Calculated properties

Task: estimate the HSE06 hybrid DFT result for Mo on In's site next to N on O's site in bixbyite In2O3 (Ia-3) (charge +1, spin 1/2, on the In site with 6 O at a mean 2.19 Å, about C1 symmetry).
Answer: total net spin on indium atoms 0.03 electrons, total net spin on molybdenum atoms 0.88 electrons, total net spin on nitrogen atoms -0.07 electrons and total net spin on oxygen atoms 0.16 electrons